Calculated properties

r2SCAN ΔSCF gives a metal with a share of the trapped electrons at interstitial H (charge -1; with two electrons trapped on metals) in amorphous indium gallium zinc oxide with an atomic ratio of In:Ga:Zn = 2:3:1 (remark: not checked against measurements; a learned potential made the glass; some sites may ionize in a larger cell; some sites aren't minima in HSE06; some sites include a lasting rearrangement of the glass; most sites are probably less stable than at charge +1) a scatter (1σ) of the core-level In 3d binding-energy shift (over 33 sites where that is In) of 0.32 eV.
HSE06 ΔSCF on r2SCAN geometries predicts that the nearest metal to an H on metal at an O vacancy holding one H (charge +1) in indium gallium oxide (amorphous, 2 In per 1 Ga) (remark: not checked against measurements; a learned potential made the glass; some sites include a lasting rearrangement of the glass) has a scatter (1σ) of the core-level In 3d binding-energy shift (over 10 sites where that is In) of 0.26 eV.